DFT results

[r2SCAN meta-GGA] (1 0 0) AgAl5 surface [C2/m, #12], film 21.0 angstroms in thickness: work function = 4.1 eV
[HSE06@PBE] (0 1 0) GeSi2N4 surface [P2_1/m, #11], film 4.5 angstroms in thickness: calculated band gap = 1.8 eV
[DFT-LDA] Hg3B2O6 [R-3c, #167], 2D sheet, 2 ML: electron affinity = 3.9 eV
[DFT (PBE)] Pt3Se4Te2 [P3m1], sheet, 1 layer (remark: doubtful): density of states within about 0.2 eV of the Fermi level = 0.227 states/eV per atom